Q: What does r2SCAN give for scheelite VGdO4?
A: The κ-weighted median phonon MFP (r2SCAN, BTE, 300 K) is 31.8 nm and the four-phonon scattering fraction for heat-carrying modes at 300 K from the Boltzmann transport equation with r2SCAN is 3.2 %.